DFT results

Within SCAN, monoclinic Ge7C (Pm) is found to have a DOS near EF (about ±0.2 eV) of 0.086 states/eV per atom.

tetragonal SnMg3O4 (P-4m2) was studied in DFT-HSE06, where its formation energy from the elements equals -2.1 eV atom⁻¹.